Cl6 K1 Na1 Sr2 (R3) by DFT (LDA) (remark: doubtful: it includes the strain energy of another functional's geometry) -> formation energy -2.53 eV/atom
Ag1 La1 Pt4 (F-43m) by OFR2 -> formation energy -0.75 eV/atom
Al1 W3 (P4/mmm) by hybrid DFT (HSE06) -> theoretical band gap 0.00 eV
C1 Mo2 N2 Nb2 (Imm2) by WC -> density of states within about 0.2 eV of the Fermi level 0.434 states/eV per atom
PbCO3 (lead(II) carbonate) (Pmmn) by LAK -> mean electron effective mass 2.74 m_e
Cu2HgSnS2Te2 (C2) by DFT (LDA) -> theoretical band gap 0.00 eV
Mo2 N1 Zn1 (P63/mmc) by DFT-PBEsol -> elastic constant C33 391.2 GPa, elastic constant C44 135.8 GPa, Poisson's ratio (Hill average) 0.348, longitudinal speed of sound in a polycrystal 6.121 km/s, transverse speed of sound in a polycrystal 2.957 km/s, elastic Debye temperature 428.1 K
Bi2 Nb1 Si2 Zr1 (P4mm) by vdW-DF-cx (remark: doubtful) -> density of states within about 0.2 eV of the Fermi level 0.308 states/eV per atom